{"compound": "RbSH", "space_group": "P21/m", "method": "r2SCAN+rVV10", "m_e* at 15° from [101] [m_0]": 0.49, "effective mass of electrons in the plane perpendicular to that direction [m_0]": 0.38}
{"compound": "Tl2MgF4", "space_group": "I4/mmm", "method": "DFT (r2SCAN)", "electron effective mass in the ab plane [m_0]": 0.39, "electron mass parallel to the c-axis [m_0]": 0.70}
{"compound": "ZnInAlSe4", "space_group": "I-4", "method": "r2SCAN+rVV10", "electron effective mass in the ab plane [m_0]": 0.18, "electron mass parallel to the c-axis [m_0]": 0.25}
{"compound": "RbGdO2", "space_group": "R-3m", "method": "DFT (r2SCAN)", "electron effective mass in the ab plane [m_0]": 0.63, "electron mass parallel to the c-axis [m_0]": 0.69}
{"compound": "SrLuCuSe3", "space_group": "Cmcm", "method": "DFT (r2SCAN)", "m_e* along a [m_0]": 0.32, "electron m* (∥ b) [m_0]": 0.87, "electron mass parallel to the c-axis [m_0]": 0.96}
{"compound": "C10H9N3OS", "space_group": "P-1", "method": "r2SCAN+rVV10", "electron effective mass at 14° from the normal to the ab plane [m_0]": 7.2, "conduction-band effective mass at 20° to the b direction [m_0]": 17, "m_e* at 10° from a [m_0]": 39}
{"compound": "Ac2AlVO6", "space_group": "C2/m", "method": "r2SCAN+U", "electron m* (∥ b) [m_0]": 1.3, "electron mass parallel to the c-axis [m_0]": 1.3}
{"compound": "Na2Al2Se3", "space_group": "C2/m", "method": "DFT (r2SCAN)", "m_e* at 7° from [101] [m_0]": 0.37, "m_e* at 21° from [10−1] [m_0]": 0.51, "electron m* (∥ b) [m_0]": 0.60}
{"compound": "C3H5N3O2", "space_group": "Pna21", "method": "r2SCAN+rVV10", "electron mass parallel to the c-axis [m_0]": 2.9, "electron m* (∥ b) [m_0]": 11, "m_e* along a [m_0]": 34}
{"compound": "Rb2SrCdP2", "space_group": "Pmc21", "method": "r2SCAN+rVV10", "m_e* along a [m_0]": 0.14, "electron mass parallel to the c-axis [m_0]": 0.25, "electron m* (∥ b) [m_0]": 0.28}
{"compound": "Y2O2Se", "space_group": "P-3m1", "method": "DFT (r2SCAN)", "electron effective mass in the ab plane [m_0]": 0.61, "electron mass parallel to the c-axis [m_0]": 0.82}
{"compound": "RaGaH5", "space_group": "P21", "method": "DFT (r2SCAN)", "electron mass parallel to the c-axis [m_0]": 0.36, "electron m* (∥ b) [m_0]": 0.98, "electron effective mass perpendicular to the bc plane [m_0]": 1.7}
{"compound": "LiCa2Mn2Si5O14(OH)", "space_group": "P-1", "method": "r2SCAN+U", "electron effective mass at 8° from the normal to the ab plane [m_0]": 0.46, "m_e* at 16° from [1−10] [m_0]": 0.48, "m_e* at 11° from [110] [m_0]": 0.50}
{"compound": "Na3AlV2O8", "space_group": "P-3m1", "method": "DFT (r2SCAN)", "electron effective mass in the ab plane [m_0]": 6.2, "electron mass parallel to the c-axis [m_0]": 9.9}
{"compound": "PH4Cl", "space_group": "P4/nmm", "method": "r2SCAN+rVV10", "electron effective mass in the ab plane [m_0]": 0.47, "electron mass parallel to the c-axis [m_0]": 0.59}
{"compound": "CuCrF5", "space_group": "C2/m", "method": "r2SCAN+U", "electron m* (∥ b) [m_0]": 1.2, "m_e* at 2° from a [m_0]": 25}
{"compound": "K4BaBr6", "space_group": "Cmcm", "method": "r2SCAN+rVV10", "m_e* along a [m_0]": 0.44, "electron mass parallel to the c-axis [m_0]": 0.74, "electron m* (∥ b) [m_0]": 0.79}
{"compound": "AgPdSbSe3", "space_group": "P212121", "method": "r2SCAN+rVV10", "electron m* (∥ b) [m_0]": 0.38, "m_e* along a [m_0]": 0.62, "electron mass parallel to the c-axis [m_0]": 0.64}
{"compound": "ordered MgSe0.5S0.5", "space_group": "P3m1", "method": "DFT (r2SCAN)", "electron effective mass in the ab plane [m_0]": 0.27, "electron mass parallel to the c-axis [m_0]": 0.25}
{"compound": "Pa2VO6", "space_group": "Pnnm", "method": "DFT (r2SCAN)", "electron m* (∥ b) [m_0]": 11, "m_e* along a [m_0]": 25, "electron mass parallel to the c-axis [m_0]": 36}
{"compound": "NaAg5Cl6", "space_group": "C2/m", "method": "DFT (r2SCAN)", "m_e* at 2° from [101] [m_0]": 0.31, "electron effective mass along [10−1] [m_0]": 0.32, "electron m* (∥ b) [m_0]": 0.32}
{"compound": "C7H14INaO6", "space_group": "C2221", "method": "r2SCAN+rVV10", "electron m* (∥ b) [m_0]": 0.78, "m_e* along a [m_0]": 1.0, "electron mass parallel to the c-axis [m_0]": 23}
{"compound": "CuC6N2H4SCl", "space_group": "Ima2", "method": "r2SCAN+rVV10", "electron mass parallel to the c-axis [m_0]": 1.9, "m_e* along a [m_0]": 2.9, "electron m* (∥ b) [m_0]": 15}
{"compound": "C14H14Cl2N2O4", "space_group": "P-1", "method": "r2SCAN+rVV10", "m_e* along a [m_0]": 12, "conduction-band effective mass at 3° to the b direction [m_0]": 41}
{"compound": "K2LiAgCl4", "space_group": "Imma", "method": "r2SCAN+rVV10", "electron m* (∥ b) [m_0]": 0.41, "electron mass parallel to the c-axis [m_0]": 0.45, "m_e* along a [m_0]": 0.45}
{"compound": "Ba2(C3O3N3)(OCN)", "space_group": "P-1", "method": "DFT (r2SCAN)", "effective electron mass at 18° to the b* axis [m_0]": 1.1, "electron effective mass at 27° from the normal to the ab plane [m_0]": 2.0, "m_e* at 20° from a [m_0]": 4.2}
{"compound": "LaPuNIBr2", "space_group": "C2/m", "method": "r2SCAN+rVV10", "electron m* (∥ b) [m_0]": 28}
{"compound": "C6H16N2S4W", "space_group": "P-1", "method": "r2SCAN+rVV10", "m_e* along a [m_0]": 0.99, "electron effective mass at 2° from the c axis [m_0]": 3.5, "electron effective mass perpendicular to the ac plane [m_0]": 44}
{"compound": "KAg2AsSe3S", "space_group": "Cm", "method": "r2SCAN+rVV10", "electron m* (∥ b) [m_0]": 0.18, "electron effective mass at 4° from the normal to the ab plane [m_0]": 0.22, "m_e* at 4° from a [m_0]": 0.26}
{"compound": "K3Sc2RhO6", "space_group": "C2/m", "method": "DFT (r2SCAN)", "m_e* at 12° from [10−1] [m_0]": 2.6, "electron m* (∥ b) [m_0]": 7.2, "m_e* at 3° from [101] [m_0]": 13}
{"compound": "Cs2Li2SiO4", "space_group": "P-1", "method": "DFT (r2SCAN)", "m_e* at 20° from [110] [m_0]": 0.40, "m_e* at 15° from [011] [m_0]": 0.67, "m_e* at 18° from [1−10] [m_0]": 0.69}
{"compound": "C10H9ClN2O4", "space_group": "Pc", "method": "r2SCAN+rVV10", "electron m* (∥ b) [m_0]": 5.7, "electron effective mass at 8° from the c axis [m_0]": 19, "CB effective mass m_e* at 8° from the a* direction [m_0]": 44}